Q: What does PET-OMat-S (machine-learned potential) give for magnesium phosphide (Mg$_3$P$_2$) (space group P$\bar{3}$m1)?
A: The heat of formation is -0.65 eV per atom.
Measurements on Mg3P2 (Ia-3) find a formation enthalpy of -464.6 kJ/mol (298 K, relative to white phosphorus).